We ran DFT (r2SCAN) on Ba3O2Te (I4/mmm) and found that its average volume per atom is 29.0 Å^3/atom.